Crystal	Space group	System	Method	Result
CsPbIClBr	Pmmm	+4.5% shear strain between [010] and [100]	PBEsol	mean electron mass 0.16 m_e
Au<sub>3</sub>Zn	Pm-3m, no. 221	-	PBEsol	lowest optical phonon at the zone centre (negative if imaginary) 69.63 cm⁻¹